Computed values

HfIrCoIn [F4̄3m, #216], zinc dopant on a cobalt site (Zn_Co), 1 out of 8
functional: PBEsol+DMFT
largest long-lived d-shell local moment in the paramagnetic state: 0.832 μ_B
maximum instantaneous local moment of a d shell: 1.555 μ_B

CaCo₂As₂(100) surface [P4/nmm, #129], 4.0 Å slab
functional: PBEsol+DMFT
largest long-lived d-shell local moment in the paramagnetic state: 0.766 μ_B
maximum instantaneous local moment of a d shell: 1.537 μ_B
quasiparticle mass renormalization: 2.014